First-principles data

According to transition-state theory on optB88-vdW//r²SCAN+rVV10, the reaction O-H* + Ru(tmm)(CO)3 → O-Ru(CO)3(tmm·H)* (Ru(tmm)(CO)3 = tricarbonyl(trimethylenemethane)ruthenium) at a full inhibitor layer of (dimethylamino)trimethylsilane (bound by SiMe3(NMe2) + H* → SiC3H9* + C2H7N; 2.3 per nm²), less one molecule per cell, on hydroxylated rutile SnO2(110), with 4.7 terminal OH and 4.7 bridging OH per nm² (1.29 nm² cell, gas at 10 Pa) (remark: not checked against measurements; sensitive to the slab's thickness; the product can fall back, so it assumes a further step that takes 1 s; with estimated vibrations) has a log10(net TOF / s⁻¹) at 150 °C, without competing reactions of -6.3, a log10(net TOF / s⁻¹) at 250 °C, without competing reactions of -7.2 and a log10(net TOF / s⁻¹) at 350 °C, without competing reactions of -8.3.

At the transition-state theory on r²SCAN+rVV10 level, bis(ethylcyclopentadienyl)ruthenium adsorbed on a full inhibitor layer of 1,3-diisopropylimidazol-2-ylidene (bound by IiPr → C9H15N2* + ½ H2; 1.9 per nm²) on bare Ru(0001) (1.57 nm² cell) (remark: not checked against measurements; with estimated vibrations) shows an Arrhenius E_des for intact molecular desorption at 250 °C of 0.56 eV, a lg(A/s⁻¹) for desorption of the undissociated molecule, T = 250 °C of 18.2, a lg(k_des/s⁻¹), molecular desorption, T = 150 °C of 11.6 and a lg(k_des/s⁻¹), molecular desorption, T = 250 °C of 12.9.

According to transition-state theory on r²SCAN+rVV10, the reaction [C5H4N]* + MoCl5 → Cl* + [C5H4N]MoCl4* at a full inhibitor layer of pyridine (bound by pyridine → C5H4N* + ½ H2; 4.5 per nm²) on bare TiN(100) surface (1.78 nm² surface unit cell, gas-phase pressure of 10 Pa) (remark: not checked against measurements; a structure isn't fully relaxed; each molecule is taken to wait as the bound ion; from a constrained structure, not a true saddle; its electronic state is in doubt; the adsorbed precursor is ionized, so this holds only at about one per cell; with estimated vibrations) has a log10 A (s⁻¹), reaction from the adsorbed state, 400 °C of 10.8.

At the rev-vdW-DF2//r²SCAN+rVV10 level, the reaction Ru(C6H6)(chd·H)* + H2 → RuH(C6H6)* + chd·H2 on Si(100)-(2×1), with one H on each dimer atom, carrying the product of Si-H* + Ru(C6H6)(chd) → Si-Ru(C6H6)(chd·H)* (1.18 nm² surface unit cell) (remark: not checked against measurements; a higher saddle may lie on the way; a lower path may exist; the saddle covers only part of the step) shows an activation barrier from the adsorbed state of 0.96 eV and a ΔE‡ relative to the separated reactants of 0.88 eV.

At the rev-vdW-DF2//r²SCAN+rVV10 level, the reaction [C6H6O3P]* + Ru(tmm)(CO)3 → [C6H6O3P]Ru(tmm)(CO)2* + CO (Ru(tmm)(CO)3 = tricarbonyl(trimethylenemethane)ruthenium) at a full inhibitor layer of phenylphosphonic acid (bound by PhPO3H2 + OH* → PC6H6O3* + H2O; 3.4 per nm²) on a-SiO₂ with a surface OH coverage of 4.1 per nm² (1.45 nm² surface unit cell) (remark: not checked against measurements; one patch of a glass that a learned potential made; the slab has a lower form) shows a reaction energy to the adsorbed products, relative to the separated reactants of 1.09 eV and a reaction energy between isolated reactants and isolated products of 1.24 eV.

At the transition-state theory on HSE06-D3(BJ)//r²SCAN+rVV10 level, bis(ethylcyclopentadienyl)ruthenium adsorbed on a full inhibitor layer of aniline (bound by aniline → aniline*; 3.3 per nm²), less one molecule per cell, on amorphous HfO2 with 6.7 F per nm² (1.19 nm² cell, gas at 10 Pa) (remark: not checked against measurements; one patch of a glass that a learned potential made; the slab has a lower form; with estimated vibrations) shows a log10(θ) at adsorption-desorption equilibrium for the intact molecule, 250 °C, reactions ignored of -3.4.

At the rev-vdW-DF2//r²SCAN+rVV10 level, (cyclopentadienyl)tris(dimethylamido)hafnium adsorbed on bare NiAl(110) surface (0.92 nm² surface unit cell) (remark: not checked against measurements; crowded by its periodic images) shows an adsorption energy for molecular (undissociated) adsorption, negative if favorable of -1.26 eV.

At the transition-state theory on rev-vdW-DF2//r²SCAN+rVV10 level, the reaction Hf(NMe2)4 → Hf(NMe2)3* + NMe2* (Hf(NMe2)4 = tetrakis(dimethylamido)hafnium) on bare cubic TaN(100), distorted (1.54 nm² surface unit cell, gas-phase pressure of 10 Pa) (remark: this method missed its lab check on sticking probabilities; a structure isn't fully relaxed; includes a rearrangement of the surface; its electronic state is in doubt; the ideal slab's distortion is peculiar to this cell; the product can fall back, so it assumes a further step that takes 1 s; with estimated vibrations) shows a log10(net TOF / s⁻¹) at 150 °C, without competing reactions of 0.1, a log10(net TOF / s⁻¹) at 250 °C, without competing reactions of -0.4, a log10(net TOF / s⁻¹) at 350 °C, without competing reactions of -0.7 and a log10(net TOF / s⁻¹) at 450 °C, without competing reactions of -0.9.

According to transition-state theory on r²SCAN+rVV10, the reaction [C2H3O2]* + Ru(PhEt)(Et-chd) → [C2H3O2]Ru(PhEt)* + Et-chd (Ru(PhEt)(Et-chd) = (1-ethyl-1,4-cyclohexadiene)(ethylbenzene)ruthenium) at a full inhibitor layer of acetic acid (bound by AcOH → C2H3O2* + ½ H2; 6.7 per nm²) on clean (111) surface of copper (1.48 nm² surface unit cell, gas-phase pressure of 10 Pa) (remark: not checked against measurements; from a constrained structure, not a true saddle; the true top may be higher; with estimated vibrations) has a log10(net TOF / s⁻¹) at 150 °C, without competing reactions of -16.7, a log10(net TOF / s⁻¹) at 250 °C, without competing reactions of -13.4 and a log10(net TOF / s⁻¹) at 350 °C, without competing reactions of -11.1.

According to transition-state theory on HSE06-D3(BJ)//r²SCAN+rVV10, bis(ethylcyclopentadienyl)ruthenium adsorbed on a full inhibitor layer of (dimethylamino)trimethylsilane (bound by SiMe3(NMe2) + H* → SiC3H9* + C2H7N; 2.8 per nm²), less one molecule per cell, on wurtzite CoO(0001) with 5.7 bridging OH per nm² (a model of native cobalt oxide) (1.40 nm² surface unit cell) (remark: not checked against measurements; with estimated vibrations) has an Arrhenius E_des for intact molecular desorption at 250 °C of 0.95 eV, a lg(k_des/s⁻¹), molecular desorption, T = 150 °C of 6.9, a lg(k_des/s⁻¹), molecular desorption, T = 250 °C of 9.1 and a lg(k_des/s⁻¹), molecular desorption, T = 350 °C of 10.6.

At the transition-state theory on rev-vdW-DF2//r²SCAN+rVV10 level, MoCl5 adsorbed on Si₀.₅Ge₀.₅(100) surface in which each Si–Ge dimer has OH on Si and H on Ge, with the OH alternating between the two sides of the row (1.22 nm² surface unit cell, gas-phase pressure of 10 Pa) (remark: not checked against measurements; one random arrangement of the alloy) shows a log10(θ) at adsorption-desorption equilibrium for the intact molecule, 250 °C, reactions ignored of -0.4.

According to optB88-vdW//r²SCAN+rVV10, the reaction [C4H9S]* + MoO2Cl2 → Cl* + [C4H9S]MoO2Cl at a full inhibitor layer of butanethiol (bound by BuSH → C4H9S* + ½ H2; 7.0 per nm²), less one molecule per cell, on bare Rh(111) (0.99 nm² cell) (remark: not checked against measurements; its electronic state is in doubt; r2SCAN+rVV10's magnetism here may be an artefact; the reference layer relaxed to a lower form) has a reaction energy to the adsorbed products, relative to the separated reactants of 0.96 eV.

According to transition-state theory on rev-vdW-DF2//r²SCAN+rVV10, MoCl5 adsorbed on a full inhibitor layer of phenol (bound by phenol → C6H5O* + H*; 1.7 per nm²) on amorphous Si₃N₄ with surface densities of 4.3 NH₂ and 4.3 NH per nm² (1.16 nm² surface unit cell, gas-phase pressure of 10 Pa) (remark: not checked against measurements; one patch of a glass that a learned potential made; the slab has a lower form; with estimated vibrations) has a log10(θ) at adsorption-desorption equilibrium for the intact molecule, 400 °C, reactions ignored of -4.8.

According to RPBE//r²SCAN+rVV10, the reaction CoCp2 → C10H9Co* + H* (by C-H scission; CoCp2 = bis(cyclopentadienyl)cobalt) on clean (110) surface of molybdenum (1.12 nm² surface unit cell) (remark: r2SCAN+rVV10 missed its lab check on barriers; crowded by its periodic images) has a ΔE‡ relative to the separated reactants of -1.16 eV.

At the optB88-vdW//r²SCAN+rVV10 level, MoCl5 adsorbed on a full inhibitor layer of ethanol (bound by EtOH + OH* → C2H5O* + H2O; 4.5 per nm²), less one molecule per cell, on hydroxylated monoclinic ZrO2(-111), with 4.5 bridging OH per nm² (1.33 nm² cell) (remark: not checked against measurements; includes a rearrangement of the surface) shows an adsorption energy for molecular (undissociated) adsorption, negative if favorable of -1.77 eV.

According to transition-state theory on rev-vdW-DF2//r²SCAN+rVV10, MoCl5 adsorbed on a full inhibitor layer of (dimethylamino)trimethylsilane (bound by SiMe3(NMe2) → SiC4H12N* + CH3*; 1.1 per nm²) on bare WC(0001), ending in W (0.88 nm² cell, gas at 10 Pa) (remark: not checked against measurements; with estimated vibrations) has a log10(θ) at adsorption-desorption equilibrium for the intact molecule, 400 °C, reactions ignored of 0.0.